DFT results

Q: What does PBEsol give for Hg2SeTe (space group P3m1) (+3% uniaxial strain along [11-20], other dimensions held)?
A: The mean nearest-neighbour distance is 2.718 Å, the shortest center-to-vertex distance in the Hg coordination polyhedron is 2.677 Å and the longest Hg–neighbour distance in the first coordination sphere is 2.844 Å.

Q: What does r2SCAN give for V$_{2}$Ti$_{3}$Si$_{3}$ (space group P6$_{3}$/mcm) (+3% biaxial strain in the (10-10) plane, other dimensions held)?
A: The mean nearest-neighbour distance is 2.563 Å, the shortest center-to-vertex distance in the Ti coordination polyhedron is 2.559 Å and the longest Ti–neighbour distance in the first coordination sphere is 3.260 Å.

Q: What does r2SCAN give for In$_{2}$KCSb (space group P4mm) (+3% biaxial strain in the (001) plane, other dimensions held)?
A: The mean nearest-neighbour distance is 2.644 Å, the shortest center-to-vertex distance in the In coordination polyhedron is 2.396 Å and the longest In–neighbour distance in the first coordination sphere is 2.396 Å.

Task: estimate the PBEsol result for WNb$_{2}$TaC$_{4}$ (space group Pmm2) (+4.5% biaxial strain in the (001) plane, other dimensions held).
Answer: mean nearest-neighbour distance 2.287 Å, shortest center-to-vertex distance in the C coordination polyhedron 2.222 Å and longest C–neighbour distance in the first coordination sphere 2.331 Å